Calculations on PdAuNiSn2 (space group P3m1) ((10-10) plane strained biaxially by -0.5%) with DFT (PBEsol) yield a volume of 18.0 Å³ per atom.
Calculations on half-Heusler ScPtSb with HSE06 hybrid DFT yield a computed smallest direct gap of 1.292 eV.
With DFT-LDA, we obtain for TiZn2Sb (space group P4/mmm) (remark: doubtful) a mean Fermi velocity of 4.410 10⁵ m/s.
Calculations on MnTiF6 (space group R-3) (on the lattice of MnNiF6) with r2SCAN meta-GGA yield a largest spin moment on one atom of 4.326 μB.